DFT results

r²SCAN run on TiRu (space group Pm-3m), on the lattice of HfRu finished: e-ph coupling constant = 0.150, conduction-electron mean free path at 300 K = 25.60 nm